We ran r2SCAN+rVV10 on UDyPb2S6 [No. 146] and found that its magnitude of the U spin magnetic moment with spin-orbit coupling, excluding 4f moments is 1.13 μ_B.

We ran DFT-r2SCAN on RuPmRa2O6 [No. 225] and found that its magnitude of the Ru spin magnetic moment with spin-orbit coupling, excluding 4f moments is 1.58 μ_B.